DFT results

| Formula | System | Method | Remark | Favoured charge state with the Fermi energy at the 4H-SiC VBM [e] | Lowest-formation-energy charge state at the 4H-SiC conduction band minimum [e] |
|---|---|---|---|---|---|
| O vacancy near the interface of nitrided SiO2 on 4H-SiC(11-20) | 0.6 Å into the amorphous SiO2 from interface 1, at a site bonded to 2 Si | HISS | one site in one model; shallow levels aren't counted | 2 | 0.00 |